Computed values

Crystal & Symmetry & System & Functional & Remark & Result \\
\hline
CoMn$_3$ & No. 139 & neutral point defect $\mathrm{V_{Co}}$, 32-atom host supercell & DFT (PBEsol) & doubtful & average outward breathing displacement of the defect's nearest neighbours -0.018 Å; maximum atomic displacement in the host lattice 0.048 Å \\
rock-salt SrO & - & point defect $\mathrm{As_{O}}$, substitution level 1/16 & PBEsol+D3(BJ) & doubtful & net spin magnetic moment per cell 1 μB \\
Rh$_3$La$_2$Ge & No. 166 & neutral point defect $\mathrm{B_{i}}$, 24-atom host supercell & DFT (PBEsol) & - & D(E) averaged from about 0.4 eV below to about 0.4 eV above E$_F$ 0.546 states/eV per atom \\
Sc3CP & Cmcm & S substituting for C, 1 in 6 & DFT (PBEsol) & - & substitution energy -2.67 eV \\
PdPt$_3$Ba$_2$Ge$_4$ & No. 115 & neutral point defect $\mathrm{V_{Pt}}$ (4-fold site), 30-atom cell, μ$_i$ = μ$_i$(pure element) & rMS-RPBEl & doubtful: it includes the strain energy of another functional's geometry & ΔE$_f$ 1.52 eV \\
InSb3SeSTe4 & Pm & - & rev-vdW-DF2 & - & average volume per atom 30.2 A^3/atom \\
Al$_2$InNi$_3$ & - & (110) thin film, film thickness ~8 Å, plane indexed on the ordered lattice, Ga replacing the outermost Al atoms & HSE06 hybrid DFT & doubtful & E$_{vac}$ − E$_F$ 4.65 eV \\
(010)-oriented NaO$_3$ surface & No. 44 & slab thickness = 16.2 Å & vdW-DF & - & D(E) averaged from about 0.2 eV below to about 0.2 eV above E$_F$ 0.361 states/eV per atom \\